{"formula": "AlN:Li,Si (8.33 and 16.7 cat%, respectively), layered hexagonal structure with the layers fixed flat", "case": "stress-free, one quasi-random Al36Si8Li4N48 cell", "xc": "DFT-LDA", "remark": "not checked against measurements", "lattice parameter a [Å]": 3.263, "unit-cell dimension along the c axis [Å]": 4.054}
{"formula": "Y-doped polar orthorhombic HfO2 (Pca2₁) with Y on 12.5% of cation sites and charge-compensating vacancies on 3.12% of O sites", "case": "(111) film at -2% biaxial strain, one quasi-random Hf28Y4O62 cell", "xc": "r2SCAN+rVV10", "remark": "not checked against measurements", "lattice parameter a [Å]": 5.195, "b-axis length [Å]": 5.032, "unit-cell dimension along the c axis [Å]": 5.093}
{"formula": "rock salt AlN with Ca on 16.7% of the cation sites and Ge on 16.7% of the cation sites", "case": "stress-free, one quasi-random Al32Ca8Ge8N48 cell", "xc": "DFT-LDA", "remark": "not checked against measurements", "lattice parameter a [Å]": 4.186}
{"formula": "tetragonal magnesium fluoride (MgF2)", "sg": "No. 136", "case": "rutile-type structure", "lab value": "a = 4.621, c = 3.05 Å (sellaite, rutile type, 291 K, X-ray diffraction)", "xc": "GGA-PBEsol", "lattice parameter a [Å]": 4.632, "length of lattice vector c [Å]": 3.056}
{"formula": "rs-ZnO with 4.17% La and 2.08% charge-compensating vacancies on the cation sites", "case": "stress-free, one quasi-random Zn45La2O48 cell", "xc": "DFT-LDA", "remark": "not checked against measurements", "lattice parameter a [Å]": 4.265}
{"formula": "polar Pca2₁ phase of ZrO2 with 3.12 cat.% Al and H on 1.56% of anion sites", "case": "stress-free, one quasi-random Zr31AlO63H cell", "xc": "r2SCAN+rVV10", "remark": "not checked against measurements", "lattice parameter a [Å]": 5.268, "b-axis length [Å]": 5.047, "unit-cell dimension along the c axis [Å]": 5.064}
{"formula": "rock-salt AlN with 12.5% of the cations replaced by Ca and 4.17% of the N atoms removed for charge neutrality", "case": "stress-free, one quasi-random Al42Ca6N46 cell", "xc": "r2SCAN meta-GGA", "remark": "not checked against measurements", "lattice parameter a [Å]": 4.173}
{"formula": "zinc blende GaN with Ca on 25% of the cation sites and Sn on 25% of the cation sites", "case": "stress-free, one quasi-random Ga24Ca12Sn12N48 cell", "xc": "GGA-PBEsol", "remark": "not checked against measurements", "lattice parameter a [Å]": 4.790}
{"formula": "polar orthorhombic (Pca21) ZrO2 with La on 9.38% of the cation sites and V on 9.38% of the cation sites", "case": "stress-free, one quasi-random Zr26La3V3O64 cell", "xc": "r2SCAN meta-GGA", "remark": "not checked against measurements; the polar phase is strongly distorted", "lattice parameter a [Å]": 5.419, "b-axis length [Å]": 5.099, "unit-cell dimension along the c axis [Å]": 5.147}
{"formula": "MgO in the rock-salt structure with Be occupying 4 of the 16 Mg sites in the cell", "case": "one quasi-random cell, (111) film clamped to the lattice of TiN, space group P1, pseudocubic axes a ≤ b ≤ c", "xc": "DFT-LDA", "remark": "not checked against measurements; for one orientation of the dopants; the film keeps a shear from its dopants' order", "lattice parameter a [Å]": 4.142, "cell length b [Å]": 4.147, "length of lattice vector c [Å]": 4.170}
{"formula": "AlN:Ca,Ti (16.7 and 16.7 cat%, respectively), layered hexagonal structure with the layers fixed flat", "case": "clamped to the wurtzite phase's (0001) plane at -3% biaxial strain, one quasi-random Al32Ca8Ti8N48 cell", "xc": "DFT-LDA", "remark": "not checked against measurements", "lattice parameter a [Å]": 3.132, "unit-cell dimension along the c axis [Å]": 4.567}
{"formula": "layered hexagonal (held flat) Al0.75Sc0.25N with Hf on 6.25% of the cation sites and compensating vacancies on 2.08% of the cation sites", "case": "clamped to the wurtzite phase's (0001) plane at +2% biaxial strain, one quasi-random Al32Sc12Hf3N48 cell", "xc": "DFT-LDA", "remark": "not checked against measurements", "lattice parameter a [Å]": 3.323, "unit-cell dimension along the c axis [Å]": 4.337}